Calculated properties

Formula & System & Method & Remark & Initial-state Be 1s core-level binding-energy shift relative to the perfect crystal (single atom 3.0 Å from the defect center, lower value of the 2 inequivalent sites at that distance) [eV] & Initial-state ΔE_B(Be 1s) w.r.t. perfect crystal (one atom at r = 3.0 Å from defect center, higher-valued of 2 site types at this r) [eV] & Initial-state Be 1s BE shift vs. pristine bulk (one atom, 3.9 Å from defect center) [eV] \\
\hline
bromellite (beryllium monoxide) & pair made of F on the O site and F on the O site, q = 0 & r2SCAN meta-GGA & such values missed their lab check, which had only other elements; functionals differ on Be's initial-state shifts & -0.86 & 0.18 & -0.46 \\